First-principles data

MgTeCl6 (R3, #146) (gap: G0W0, wavelength: 230, thickness: 500) was studied in r²SCAN with spin-orbit coupling, by independent particles and with the shift to G0W0's gap, where its difference in optical absorption threshold between polarizations including spin-orbit interaction equals 0.00 eV, its maximum theoretical photovoltaic efficiency of a 500 nm thick absorber layer including spin-orbit coupling equals 0.0 %, its ε∞ (IPA+SOC) equals 3.94 and its Vd (with SOC) equals 20.2.
Within r²SCAN with spin-orbit coupling, by independent particles and with the shift to HSE06's gap, Sb4O5 (Imm2, #44) (gap: HSE06, wavelength: 589, thickness: 500) is found to have a difference in optical absorption threshold between polarizations including spin-orbit interaction of 0.01 eV, an α at 589 nm with spin–orbit interaction of 0.00 per μm, a maximum theoretical photovoltaic efficiency of a 500 nm thick absorber layer including spin-orbit coupling of 3.3 %, an ε∞ (IPA+SOC) of 4.68 and a Vd (with SOC) of 10.1.
Within r²SCAN with spin-orbit coupling, by independent particles and with the shift to HSE06's gap, HgIn2Se2 (P-6m2) (gap: HSE06, wavelength: 589, thickness: 500) is found to have a difference in optical absorption threshold between polarizations including spin-orbit interaction of 1.14 eV, an α at 589 nm with spin–orbit interaction of 2.40 per μm, a maximum theoretical photovoltaic efficiency of a 500 nm thick absorber layer including spin-orbit coupling of 28.0 % and an ε∞ (IPA+SOC) of 7.76.
Cs2SBr4 (P4/mmm, #123) (gap: HSE06, wavelength: 589, thickness: 500) was studied in r²SCAN with spin-orbit coupling, by independent particles and with the shift to HSE06's gap, where its difference in optical absorption threshold between polarizations including spin-orbit interaction equals 2.83 eV, its α at 589 nm with spin–orbit interaction equals 0.00 per μm, its maximum theoretical photovoltaic efficiency of a 500 nm thick absorber layer including spin-orbit coupling equals 1.0 %, its ε∞ (IPA+SOC) equals 3.77 and its Vd (with SOC) equals 10.2.
Na4TiSe4 (Pnma, #62) (gap: HSE06, wavelength: 589, thickness: 500) was studied in r²SCAN with spin-orbit coupling, by independent particles and with the shift to HSE06's gap, where its difference in optical absorption threshold between polarizations including spin-orbit interaction equals 0.02 eV, its α at 589 nm with spin–orbit interaction equals 0.00 per μm, its maximum theoretical photovoltaic efficiency of a 500 nm thick absorber layer including spin-orbit coupling equals 3.3 %, its ε∞ (IPA+SOC) equals 4.76 and its Vd (with SOC) equals 7.9.